formula & symmetry & system & theory & result \\
\hline
HfNb2N & P4/nmm & +1% biaxial strain in the (001) plane & PET-MAD-S 1.6 (machine-learned potential) & energy difference ΔE with respect to the unstrained lattice 2.199 meV atom⁻¹; mean biaxial stress (tension positive) 2.294 GPa \\
GeSi3 & P-4m2 & +1.5% biaxial strain in the (001) plane, other dimensions held & r2SCAN meta-GGA & energy difference ΔE with respect to the unstrained lattice 5.906 meV atom⁻¹; mean biaxial stress (tension positive) 3.058 GPa \\
NaCdPO4 & #82 & +1.5% isotropic strain within the (100) plane & DFT (PBEsol) & energy difference ΔE with respect to the unstrained lattice 1.478 meV atom⁻¹; mean biaxial stress (tension positive) 1.013 GPa \\
LiVCoAl & #216 & +1.2% isotropic strain within the (001) plane & r2SCAN meta-GGA & energy difference ΔE with respect to the unstrained lattice 2.969 meV atom⁻¹; mean biaxial stress (tension positive) 3.337 GPa \\
ordered Si0.5Sn0.5 & #187 & +2% isotropic strain within the (0001) plane & WC & energy difference ΔE with respect to the unstrained lattice 9.021 meV atom⁻¹; mean biaxial stress (tension positive) 2.608 GPa \\
KLi2SbS4 & #121 & [110]–[001] shear strain: +3% & MACE-MPA-0 (machine-learned potential) & energy difference ΔE with respect to the unstrained lattice 1.012 meV atom⁻¹; shear stress τ 0.431 GPa \\
ordered Ga0.25Al0.75N & #215 & +0.75% isotropic strain within the (001) plane & PET-MAD-S 1.6 (machine-learned potential) & energy difference ΔE with respect to the unstrained lattice 1.161 meV atom⁻¹; mean biaxial stress (tension positive) 2.217 GPa \\
Ca10CuAg & #139 & (110) biaxial strain, ε∥ = +2.4%, ε⊥ = 0 & PET-OMat-S (machine-learned potential) & energy difference ΔE with respect to the unstrained lattice 5.869 meV atom⁻¹; mean biaxial stress (tension positive) 1.053 GPa \\
spinel CdIn2O4 & Fd-3m & -1% uniaxial strain along [001] & PET-OMat-S (machine-learned potential) & energy difference ΔE with respect to the unstrained lattice 0.390 meV atom⁻¹; uniaxial normal stress (compression negative) -0.827 GPa \\
K2NiF4-type Ba2SnO4 & - & uniaxial [001] strain of +1% & rigid-ion Morse (force field) & energy difference ΔE with respect to the unstrained lattice 0.787 meV atom⁻¹; uniaxial normal stress (compression negative) 1.507 GPa \\
2H-SnS2 & #164 & -1.5% isotropic strain within the (0001) plane & PET-MAD-S 1.6+D3(BJ) (machine-learned potential) & energy difference ΔE with respect to the unstrained lattice 5.507 meV atom⁻¹; mean biaxial stress (tension positive) -2.628 GPa \\
Sr2CuO3 & #71 & uniaxial [001] strain of +1% & PET-MAD-S 1.6 (machine-learned potential) & energy difference ΔE with respect to the unstrained lattice 0.754 meV atom⁻¹; uniaxial normal stress (compression negative) 1.637 GPa \\